Simulation summary

Q: What does MS0 give for In substituting for Cd (site 1 of 3) in Mg3Cd3Se2Te4 (P3m1) (1 in 9) (remark: doubtful: the moment doesn't fit the electron count, so bands are partly filled on this k-mesh)?
A: The net spin magnetisation per cell is 0.778 Bohr magnetons and the largest atomic spin magnetic moment is 0.194 Bohr magnetons.

Q: What does r²SCAN give for Cs substituting for Ba (8-fold site) in Ba4IrO6 (R-3c) (1 in 16)?
A: The net spin magnetisation per cell is 5 Bohr magnetons and the largest atomic spin magnetic moment is 0.683 Bohr magnetons.

Task: estimate the HSE06+D3(BJ) result for a substitutional thallium impurity at the silicon site (Tl_{Si}) in InSiTe₃ (P3̄1m) (25% Tl substitution) (remark: doubtful: a missing or small moment may come from starting with too little spin, or none).
Answer: net spin magnetisation per cell 0.000 Bohr magnetons and largest atomic spin magnetic moment 0.000 Bohr magnetons

Task: estimate the r2SCAN+rVV10 result for a substitutional indium impurity at the niobium site (In_{Nb}) in NbLaBa₂O₆ (C2/m) (substitution level 1/4).
Answer: net spin magnetisation per cell 2 Bohr magnetons and largest atomic spin magnetic moment 0.239 Bohr magnetons

Q: What does r²SCAN give for a substitutional tantalum impurity at the copper site (Ta_{Cu}) in delafossite AlCuO₂ (R3̄m) (6.25% Ta substitution)?
A: The net spin magnetisation per cell is 2 Bohr magnetons.

Task: estimate the rev-vdW-DF2 result for a neutral Si vacancy (site 1 of 5) in SnSi7Ge8 (Pmm2) (32-atom cell) (remark: doubtful).
Answer: net spin magnetisation per cell 0.220 Bohr magnetons and largest atomic spin magnetic moment 0.039 Bohr magnetons

Q: What does PBEsol0 give for a neutral Se vacancy (6-fold site) in Ca2Al2Se5 (P-3m1) (36-atom cell) (remark: doubtful)?
A: The net spin magnetisation per cell is 0.500 Bohr magnetons and the largest atomic spin magnetic moment is 0.010 Bohr magnetons.

Q: What does r2SCAN+D3(BJ)-ATM give for Ag substituting for Sr in SrTa2O6 (Pnma) (1 in 4)?
A: The net spin magnetisation per cell is 1 Bohr magnetons and the largest atomic spin magnetic moment is 0.426 Bohr magnetons.

Task: estimate the LDA result for a neutral titanium vacancy (Vac_{Ti}) in VTiO₄ (Pmc2₁) (24-atom simulation cell).
Answer: net spin magnetisation per cell 0.000 Bohr magnetons and largest atomic spin magnetic moment 0.000 Bohr magnetons

Q: What does r²SCAN give for a neutral oxygen vacancy (V_{O}) (site 3 of 4) in kaliochalcite (KH₃Cu₂S₂O₁₀) (36-atom simulation cell)?
A: The net spin magnetisation per cell is 4 Bohr magnetons and the largest atomic spin magnetic moment is 0.714 Bohr magnetons.

Task: estimate the N12-SX result for W substituting for Zr in ZrV2O7 (Pa-3) (1 in 4) (remark: doubtful: differences from other cells or methods may come from unequal k-meshes, smearings or other settings).
Answer: net spin magnetisation per cell 2 Bohr magnetons and largest atomic spin magnetic moment 0.532 Bohr magnetons

Task: estimate the mBEEF result for a substitutional magnesium impurity at the indium site (Mg_{In}) in InRbCs₂I₄ (P2/m) (substitution level 1/4).
Answer: net spin magnetisation per cell 1.01 Bohr magnetons and largest atomic spin magnetic moment 0.200 Bohr magnetons

Q: What does HSE06 give for neutral antisite copper on the selenium sublattice (Cu_{Se}) in CuKSe (P6₃/mmc) (24-atom simulation cell) (remark: doubtful)?
A: The net spin magnetisation per cell is 0.500 Bohr magnetons and the largest atomic spin magnetic moment is 0.042 Bohr magnetons.

Q: What does r²SCAN give for a substitutional titanium impurity at the scandium site (Ti_{Sc}) in In₃Zr₂Sc (Cmmm) (substitution level 1/6) (remark: doubtful)?
A: The net spin magnetisation per cell is 4.596 Bohr magnetons.

Q: What does LDA give for Zn substituting for B in CuBC4N4 (P-43m) (1 in 4)?
A: The net spin magnetisation per cell is 1 Bohr magnetons and the largest atomic spin magnetic moment is 0.195 Bohr magnetons.

Task: estimate the PBEsol result for a substitutional calcium impurity at the strontium site (Ca_{Sr}) in Fe₂SrOSe₂ (Pmmn) (substitution level 1/4) (remark: not the ground state; doubtful: the moment doesn't fit the electron count, so bands are partly filled on this k-mesh).
Answer: net spin magnetisation per cell 26.28 Bohr magnetons and largest atomic spin magnetic moment 2.774 Bohr magnetons

Task: estimate the LDA result for a substitutional zirconium impurity at the mercury site (Zr_{Hg}) in HgTe (F4̄3m) (substitution level 1/16) (remark: doubtful: the moment doesn't fit the electron count, so bands are partly filled on this k-mesh).
Answer: net spin magnetisation per cell 0.997 Bohr magnetons and largest atomic spin magnetic moment 0.452 Bohr magnetons

Q: What does r²SCAN give for V substituting for Pb in rock-salt PbTe (Fm-3m) (1 in 16)?
A: The net spin magnetisation per cell is 3 Bohr magnetons and the largest atomic spin magnetic moment is 2.837 Bohr magnetons.

Q: What does SCAN+rVV10 give for a substitutional selenium impurity at the fluorine site (Se_{F}) in CuSrSF (P4/nmm) (substitution level 1/8) (remark: doubtful)?
A: The net spin magnetisation per cell is 0.915 Bohr magnetons and the largest atomic spin magnetic moment is 0.108 Bohr magnetons.

Q: What does PBEsol give for a neutral titanium vacancy (V_{Ti}) in MnTiO₄ (Cccm) (36-atom simulation cell)?
A: The net spin magnetisation per cell is 14 Bohr magnetons and the largest atomic spin magnetic moment is 2.425 Bohr magnetons.

Q: What does PBEsol give for a substitutional germanium impurity at the phosphorus site (Ge_{P}) (site 2 of 2) in AlGa₅P₂As₄ (P3m1) (substitution level 1/8) (remark: doubtful)?
A: The net spin magnetisation per cell is 0.401 Bohr magnetons and the largest atomic spin magnetic moment is 0.046 Bohr magnetons.

Task: estimate the PBEsol result for a neutral gadolinium vacancy (V_{Gd}) in Gd₂SrO₄ (Fd3̄m) (28-atom simulation cell).
Answer: net spin magnetisation per cell 46 Bohr magnetons and largest atomic spin magnetic moment 6.819 Bohr magnetons

Task: estimate the r2SCAN+rVV10 result for a substitutional sulfur impurity at the nitrogen site (S_{N}) in MnCN₂ (R3̄m) (substitution level 1/16) (remark: doubtful).
Answer: net spin magnetisation per cell 0.312 Bohr magnetons and largest atomic spin magnetic moment 4.327 Bohr magnetons

Task: estimate the TM result for a neutral indium vacancy (V_{In}) (site 1 of 7) in In₇P₆As (P1) (28-atom simulation cell) (remark: doubtful).
Answer: net spin magnetisation per cell 0.331 Bohr magnetons and largest atomic spin magnetic moment 0.047 Bohr magnetons